Calculated properties

When a neutral Te atom on P's site in H-terminated GaP(001)-(2×2) (one H on each dimer, 1.18 nm² cell) is calculated with r²SCAN+rVV10 (remark: includes a rearrangement of the surface), the mean length of the Te atom's bonds to the host (in the top atomic layer (a covered site)) is 2.70 Å.